Simulation summary

amorphous SiO2 with 4.1×10¹⁴ OH/cm², reaction [C4H7O2]* + HfCl4 → Cl* + [C4H7O2]HfCl3 at a full inhibitor layer of butanoic acid (bound by nPrCOOH + OH* → C4H7O2* + H2O; 3.4 per nm²), slab cell with a surface area of 1.45 nm² / ωB97M-V//r2SCAN+rVV10 (remark: not checked against measurements; an unconfirmed saddle; one patch of a glass that a learned potential made; the slab has a lower form) / ETS − E(separated reactants): -0.30 eV / Ea from the adsorbed state: 1.48 eV